DFT results

compound; system; theory; remark; result
amorphous In-Ga oxide (In:Ga = 1:5); "O atom (bonded to 1 In and 3 Ga; to 1 In and 2 Ga without the defect; 3.20 Å from the defect) at interstitial H (charge -1; as a hydroxyl; nearest metals Ga at 2.6 Å, In at 2.7 Å, Ga at 2.8 Å, Ga at 3.1 Å and Ga at 3.2 Å)"; LAK on r²SCAN geometries; "such values missed their lab check; a learned potential made the glass; metals trap two of the electrons, and in HSE06 such forms are almost never as stable as charge +1; includes a lasting rearrangement of the glass"; quadrupole coupling C_Q of ¹⁷O 3.20 MHz
amorphous Ga-Zn oxide (Ga:Zn = 1:1); "O atom (bonded to 2 Ga and 1 Zn; 3.37 Å from the defect) at an O vacancy holding one H (charge +1; as H on metal; the missing O was bonded to 1 Ga and 3 Zn; nearest metals Zn at 1.9 Å, Zn at 1.9 Å, Ga at 2.0 Å, Zn at 2.4 Å and Zn at 3.7 Å)"; LAK on r²SCAN geometries; "such values missed their lab check; a learned potential made the glass"; quadrupole coupling C_Q of ¹⁷O 4.62 MHz
amorphous In-Ga-Zn-O (In:Ga:Zn = 3:2:1); O atom (bonded to 1 In, 1 Ga and 1 Zn at 1.84 to 2.13 Å), defect-free quenched configuration #5; LAK on r²SCAN geometries; "such values missed their lab check; a learned potential made the glass"; quadrupole coupling C_Q of ¹⁷O -4.38 MHz
amorphous In2O3 (a-In2O3); "O atom (bonded to 4 In; 3.20 Å from the defect) at interstitial H (charge -1; as a hydroxyl; nearest metals In at 2.5 Å, In at 2.6 Å, In at 2.6 Å, In at 2.7 Å and In at 3.0 Å)"; r2SCAN; "such values missed their lab check; a learned potential made the glass; it may ionize in a larger cell; metals trap two of the electrons, and in HSE06 such forms are almost never as stable as charge +1; includes a lasting rearrangement of the glass"; "quadrupole coupling C_Q of ¹⁷O 1.31 MHz; field-gradient asymmetry η 0.57"
amorphous Ga2O3 (a-Ga2O3); "O atom (bonded to 3 Ga; 3.26 Å from the defect) at an O vacancy (charge +2; the missing O was bonded to 3 Ga; nearest metals Ga at 2.4 Å, Ga at 2.7 Å, Ga at 2.8 Å, Ga at 3.0 Å and Ga at 3.0 Å)"; HSE06 on r²SCAN geometries; "such values missed their lab check; a learned potential made the glass"; quadrupole coupling C_Q of ¹⁷O 4.04 MHz
a-Ga-Zn-O (cation ratio Ga:Zn = 2:1); "O atom (bonded to 3 Ga and 1 Zn; 2.40 Å from the defect) at an O vacancy with one H 3.0 Å away (charge -1; as H on metal; the missing O was bonded to 2 Ga and 2 Zn; the metals nearest to the vacant site are Ga at 1.1 Å, Ga at 1.7 Å, Zn at 2.5 Å, Ga at 3.2 Å and Zn at 3.4 Å)"; r2SCAN; "such values missed their lab check; a learned potential made the glass; metals trap two of the electrons; includes a lasting rearrangement of the glass"; "quadrupole coupling C_Q of ¹⁷O 2.52 MHz; field-gradient asymmetry η 0.58"
amorphous In-Ga oxide (In:Ga = 3:1); "O atom (bonded to 3 In and 1 Ga; 2.63 Å from the defect) at an O vacancy holding one H (charge +1; as H on metal; the missing O was bonded to 3 In and 1 Ga; nearest metals In at 2.1 Å, Ga at 2.2 Å, In at 2.2 Å, In at 2.5 Å and In at 3.4 Å)"; r2SCAN; "such values missed their lab check; a learned potential made the glass"; "quadrupole coupling C_Q of ¹⁷O -2.24 MHz; field-gradient asymmetry η 0.60"
amorphous Ga-Zn oxide (Ga:Zn = 5:1); "O atom (bonded to 2 Ga and 1 Zn; 3.24 Å from the defect) at an O vacancy (charge +2; the missing O was bonded to 2 Ga and 1 Zn; nearest metals Ga at 1.8 Å, Zn at 2.4 Å, Ga at 2.5 Å, Ga at 3.2 Å and Ga at 3.5 Å)"; LAK on r²SCAN geometries; "such values missed their lab check; a learned potential made the glass"; quadrupole coupling C_Q of ¹⁷O 4.30 MHz
amorphous In-Ga-Zn-O (In:Ga:Zn = 3:1:2); "O atom (bonded to 1 Ga and 3 Zn; 2.94 Å from the defect) at an O vacancy with one H 3.6 Å away (charge -1; as H on metal; the missing O was bonded to 3 In and 1 Ga; the metals nearest to the vacant site are Zn at 1.5 Å, Ga at 1.6 Å, In at 2.5 Å, Zn at 2.8 Å and Zn at 3.5 Å)"; r2SCAN; "such values missed their lab check; a learned potential made the glass; it may ionize in a larger cell; metals trap two of the electrons, and in HSE06 such forms are almost never as stable as charge +1"; "quadrupole coupling C_Q of ¹⁷O -3.86 MHz; field-gradient asymmetry η 0.51"
amorphous In-Ga-Zn-O (In:Ga:Zn = 1:4:1); "O atom (bonded to 1 In, 2 Ga and 1 Zn; 3.23 Å from the defect) at an O vacancy holding one H (charge +1; as H on metal; the missing O was bonded to 3 Ga; nearest metals Ga at 1.7 Å, Ga at 1.9 Å, Ga at 2.4 Å, Ga at 3.6 Å and Ga at 3.8 Å)"; LAK on r²SCAN geometries; "such values missed their lab check; a learned potential made the glass"; quadrupole coupling C_Q of ¹⁷O 2.79 MHz
a-In-Zn-O (cation ratio In:Zn = 1:3); "O atom (bonded to 4 Zn; 2.81 Å from the defect) at interstitial H (charge -1; as H on metal; nearest metals Zn at 1.6 Å, Zn at 1.7 Å, Zn at 2.8 Å, Zn at 3.1 Å and Zn at 3.2 Å)"; r2SCAN; "such values missed their lab check; a learned potential made the glass; usually not the lowest form at this charge; includes a lasting rearrangement of the glass"; "quadrupole coupling C_Q of ¹⁷O -1.88 MHz; field-gradient asymmetry η 0.80"
amorphous In-Ga-Zn-O (In:Ga:Zn = 2:3:1); "O atom (bonded to 3 In; 2.81 Å from the defect) at an O vacancy (charge +2; the missing O was bonded to 4 In; nearest metals In at 2.2 Å, In at 2.4 Å, In at 2.6 Å, Ga at 2.7 Å and In at 2.8 Å)"; LAK on r²SCAN geometries; "such values missed their lab check; a learned potential made the glass"; quadrupole coupling C_Q of ¹⁷O 5.09 MHz
a-Ga-Zn-O (cation ratio Ga:Zn = 1:2); "O atom (bonded to 1 Ga and 2 Zn; 2.33 Å from the defect) at interstitial H (charge +1; as a hydroxyl; nearest metals Zn at 2.5 Å, Zn at 2.5 Å, Zn at 2.5 Å, Zn at 2.8 Å and Zn at 2.8 Å)"; HSE06 on r²SCAN geometries; "such values missed their lab check; a learned potential made the glass"; quadrupole coupling C_Q of ¹⁷O 4.57 MHz
amorphous In-Zn oxide (In:Zn = 1:2); "O atom (bonded to 1 In and 3 Zn; 3.40 Å from the defect) at an O vacancy (charge +2; the missing O was bonded to 1 In and 3 Zn; nearest metals Zn at 2.5 Å, In at 2.8 Å, Zn at 2.9 Å, Zn at 3.0 Å and Zn at 3.1 Å)"; HSE06 on r²SCAN geometries; "such values missed their lab check; a learned potential made the glass"; quadrupole coupling C_Q of ¹⁷O 2.02 MHz
amorphous In-Ga-Zn-O (In:Ga:Zn = 10:1:1); O atom (bonded to 4 In at 2.05 to 2.28 Å), defect-free quenched configuration #7; r²SCAN with semicore states; "such values missed their lab check; a learned potential made the glass"; quadrupole coupling C_Q of ¹⁷O -3.16 MHz
a-Ga-Zn-O (cation ratio Ga:Zn = 1:5); "O atom (bonded to 4 Zn; 3.66 Å from the defect) at an O vacancy with one H 2.3 Å away (charge -1; as H on metal; the missing O was bonded to 1 Ga and 3 Zn; the metals nearest to the vacant site are Zn at 1.3 Å, Ga at 1.5 Å, Zn at 2.0 Å, Zn at 2.4 Å and Zn at 3.5 Å)"; r2SCAN; "such values missed their lab check; a learned potential made the glass; metals trap two of the electrons, and in HSE06 such forms are almost never as stable as charge +1"; "quadrupole coupling C_Q of ¹⁷O 2.42 MHz; field-gradient asymmetry η 0.66"
a-In-Zn-O (cation ratio In:Zn = 1:1); "O atom (bonded to 1 In and 3 Zn; 3.53 Å from the defect) at an O vacancy (charge +2; the missing O was bonded to 2 In and 2 Zn; nearest metals Zn at 2.1 Å, Zn at 2.2 Å, In at 2.3 Å, In at 2.8 Å and In at 3.3 Å)"; LAK on r²SCAN geometries; "such values missed their lab check; a learned potential made the glass"; quadrupole coupling C_Q of ¹⁷O -1.03 MHz
amorphous In-Zn oxide (In:Zn = 5:1); O atom (bonded to 3 In at 2.12 to 2.22 Å), defect-free, quenched sample 6; r²SCAN with semicore states; "such values missed their lab check; a learned potential made the glass"; quadrupole coupling C_Q of ¹⁷O -1.92 MHz
amorphous In-Ga-Zn-O (In:Ga:Zn = 1:3:2); "O atom (neighbours Ga at 1.85 Å (which has 4 O), Zn at 2.07 Å (5 O), In at 2.09 Å (5 O); 2.43 Å from the defect) at an O vacancy (charge +2; the missing O was bonded to 1 In and 2 Ga; nearest metals Ga at 2.4 Å, In at 2.5 Å, Ga at 2.5 Å, Zn at 2.9 Å and Zn at 3.3 Å)"; HSE06 on r²SCAN geometries; "such values missed their lab check; a learned potential made the glass"; "quadrupole coupling C_Q of ¹⁷O 4.48 MHz; field-gradient asymmetry η 0.70"
amorphous In-Ga-Zn-O (In:Ga:Zn = 2:1:2); "O atom (bonded to 2 In and 1 Ga; 3.50 Å from the defect) at an O vacancy (charge 0; the missing O was bonded to 1 In, 1 Ga and 1 Zn; nearest metals Ga at 1.6 Å, In at 1.6 Å, Zn at 2.0 Å, In at 3.3 Å and Zn at 3.4 Å)"; HSE06 on r²SCAN geometries; "such values missed their lab check; a learned potential made the glass"; quadrupole coupling C_Q of ¹⁷O 4.81 MHz
a-In-Ga-O (cation ratio In:Ga = 2:1); "O atom (bonded to 2 In and 2 Ga; 3.65 Å from the defect) at an O vacancy (charge 0; the missing O was bonded to 2 In and 1 Ga; nearest metals Ga at 1.6 Å, In at 2.0 Å, In at 2.6 Å, In at 3.1 Å and In at 3.4 Å)"; LAK on r²SCAN geometries; "such values missed their lab check; a learned potential made the glass"; quadrupole coupling C_Q of ¹⁷O -2.20 MHz
a-In-Ga-O (cation ratio In:Ga = 1:2); "O atom (bonded to 3 In and 1 Ga; 3.68 Å from the defect) at interstitial H (charge +1; as a hydroxyl; nearest metals Ga at 2.4 Å, In at 2.6 Å, In at 2.7 Å, In at 3.0 Å and Ga at 3.1 Å)"; r2SCAN; "such values missed their lab check; a learned potential made the glass"; "quadrupole coupling C_Q of ¹⁷O 2.21 MHz; field-gradient asymmetry η 0.49"
amorphous In-Ga-Zn oxide (In:Ga:Zn = 4:1:1); O atom (bonded to 1 In, 1 Ga and 2 Zn at 1.90 to 2.16 Å), defect-free, quenched sample 6; LAK on r²SCAN geometries; "such values missed their lab check; a learned potential made the glass"; quadrupole coupling C_Q of ¹⁷O -2.98 MHz
amorphous In-Ga-Zn-O (In:Ga:Zn = 5:1:3); O atom (bonded to 1 In, 1 Ga and 2 Zn at 1.88 to 2.25 Å), defect-free quenched configuration #6; r²SCAN with semicore states; "such values missed their lab check; a learned potential made the glass"; quadrupole coupling C_Q of ¹⁷O -2.71 MHz